Formula, Symmetry, expt., Functional, ΔHf [eV atom⁻¹]
antimony selenoiodide, P3m1, "SbSeI (Pnma): formation enthalpy -22.3 kcal/mol, or -0.322 eV/atom (vapour pressure measurement)", r2SCAN meta-GGA, -0.3
RuTcV₂, Fm3̄m, -, DFT (PBEsol), -0.3
Zr₂ScN₃, I4/mmm, -, r2SCAN meta-GGA, -2.0
Ca2GeS4, Pnma, -, r2SCAN+rVV10, -1.6
WTiB₂, Amm2, -, r2SCAN meta-GGA, -0.8
DyAg2In, Fm-3m, -, r2SCAN meta-GGA, -0.4
Cu₃AsS₄, P4̄3m, "Cu3AsS4 (phase not stated): formation enthalpy -172.2 kJ/mol (298 K, EMF)", r2SCAN meta-GGA, -0.3
Ba₂NaIO₆, Fm3̄m, -, r2SCAN+rVV10, -2.1
Ni₂F₅, Cmmm, -, r2SCAN+U, -2.0
CrAuS₂, R3̄m, -, r2SCAN+rVV10, -0.7
WCsO₃F, Cm, -, PBE0, -2.4
NiMoP₂, P6₃/mmc, -, DFT (PBEsol), -0.7
AlZn₂SbN₄, Pc, -, r2SCAN meta-GGA, -0.4
pyrite-type MgSe₂, -, -, r2SCAN+rVV10, -1.0
LuOs2Ge2, I4/mmm, -, r2SCAN meta-GGA, -0.4
cubic boron phosphide, -, "formation enthalpy -27.6 kcal/mol (cubic, 298 K)", r2SCAN meta-GGA, -0.5
barium bromide, P6̄, BaBr2 (Pnma): formation enthalpy -180.4 kcal/mol (298 K), r2SCAN+rVV10, -2.5
TaBiRa₂O₆, R3̄, -, r2SCAN meta-GGA, -2.7
Nb2Be, I4/mcm, -, r2SCAN meta-GGA, -0.1
Cu₄LuSe₂I₃, P3m1, -, HSE06 hybrid DFT, -0.8
PdLi₂H₂, I4/mmm, -, vdW-DF-cx, -0.4
γ-P3N5, Imm2, "P3N5 (phase not stated): formation enthalpy -71.4 kcal/mol, or -0.387 eV/atom (relative to white phosphorus)", HSE06 hybrid DFT, -0.3
BiCO2I3, P4mm, -, r2SCAN+D4, -0.8
VCdRbSe₄, I4̄, -, r2SCAN+rVV10, -0.9